Calculated properties

r2SCAN+rVV10 gives CsZnCmS3 (space group Cmcm, no. 63) an energy offset ΔE to the next same-spin valence band of 0.00 eV. r2SCAN+U predicts that Mg30ZnVO32 (space group P4/mmm, no. 123) has an energy offset ΔE to the next same-spin valence band of 0.00 eV and an energy separation between the spin-up and spin-down valence-band maxima of 2.86 eV. r2SCAN+U predicts that Sr2Cu2FeAlO7 (space group Ima2, no. 46) has an energy offset ΔE to the next same-spin valence band of 0.00 eV. r2SCAN+U gives ZnNi4O5 (space group Immm, no. 71) an energy offset ΔE to the next same-spin valence band of 0.24 eV. r2SCAN+U gives BaMn2(PO4)2 (space group R-3) an energy offset ΔE to the next same-spin valence band of 0.15 eV. r2SCAN+rVV10 gives KMgRuCl6 (space group P312, no. 149) an energy offset ΔE to the next same-spin valence band of 0.01 eV. r2SCAN gives Rb3CmSb2O6 (space group P-3m1, no. 164) an energy offset ΔE to the next same-spin valence band of 0.19 eV. r2SCAN+U predicts that RbCoInF6 (space group C2/c, no. 15) has an energy offset ΔE to the next same-spin valence band of 0.16 eV.